Crystal & Functional & Mo-N distance (new bond in the first product) [Å] & Mo-N Mayer bond order (new bond in the first product) & Hirshfeld charge on the Mo in the first product [e] & H-H distance (new bond in the second product) [Å] & H-H Mayer bond order (new bond in the second product) \\
\hline
gas-phase protolysis MoHCp(CO)3 + N2H4 → Mo(NH2NH)Cp(CO)3 + H2 & ωB97X-D3(BJ) & 2.12 & 0.84 & 0.39 & 0.76 & 1.00 \\